First-principles data

LaMgAuP2 in P3m1; r2SCAN; E_form: -1.07 eV per atom